Simulation summary

When SrGe5(P2Se6)3 (Pc) is calculated with r2SCAN+rVV10, the E_f is -0.32 eV per atom. When BaSnGeSbAs (P42) is calculated with hybrid DFT (HSE06), the calculated band gap Eg is 0.46 eV.